Calculated properties

r²SCAN predicts that EuCu2Ga2 [P4/nmm] has a net magnetization of 1.40 μ_B/atom. r²SCAN gives neutral zinc on the aluminum site in monoclinic LaZnAl [C2/m] (24-atom cell, from the pure elements) a formation energy E_f of 0.18 eV. HSE12 predicts that tetragonal CsNa2CuS2 (1 0 0) [I4/mmm] (4.9 Å film) has a calculated smallest valence-to-conduction band gap at the same k-point of 2.757 eV. r2SCAN+rVV10 predicts that hexagonal Sr3CoC3N3 (0001) [P63/m] (5.3 Å film) has a CBM depth below vacuum of 1.72 eV. SevenNet-l3i5 (machine-learned potential) predicts that Te substituting for Se (next to 1 Sn and 2 Ta) in VSn2TaSe8 [P2/m] (1 in 16) (remark: doubtful: it includes the strain energy of another functional's geometry) has a substitutional energy of 0.53 eV. HSE12+SOC gives a thin (001)-oriented layer of AuAg4 (about 10 Å thick ({100} on the underlying cubic axes), with Pd for the outermost Ag) a vacuum work function of 5.04 eV. SevenNet-0 (machine-learned potential) gives tetragonal La2Si2O7 [P43212] a bulk modulus of 107 GPa. MACE-MPA-0 (machine-learned potential) predicts that Ca3Bi3As2PSe2S [P1] has a bulk modulus of 48 GPa. HSE06 gives orthorhombic MnNb2Ge [Ama2] a Poisson's ratio νH in the Hill approximation of 0.295, a longitudinal sound velocity vl (polycrystalline) of 6.240 km/s, a S-wave velocity of the polycrystalline material of 3.367 km/s and an elastic Debye temperature θD of 455.3 K. GGA-PBEsol predicts that trigonal Pd2Cu7 [P-31m] has a density of states within about 0.2 eV of the Fermi energy of 0.374 states/eV per atom, a Hill shear modulus of 56.32 GPa, a modulus of elasticity (Hill average) of 152.6 GPa, a C11 of 266.5 GPa, a C12 of 136.8 GPa and a C13 of 120.2 GPa. PBEsol+DMFT predicts that orthorhombic InRuCo2C [Cmmm] has a max. long-lived d moment (PM state) of 0.417 μ_B, a max. d-shell μ_inst of 1.495 μ_B and a m*/m_band of 1.818. HISS gives the (100) surface of Y3Pd2 [P4/mbm] (15.4 Å film) a calculated bandgap energy of 0.00 eV.